## zinc-blende InP (F-43m), Sc on In's site
r2SCAN+rVV10 results
minimum Sc–P interatomic distance in charge state 0: 2.55 angstrom
Sc off-site displacement, q = 0: 0.09 angstrom